CsEuF₃ (Pnma) | DFT (r2SCAN) | formation enthalpy: -3.6 eV atom⁻¹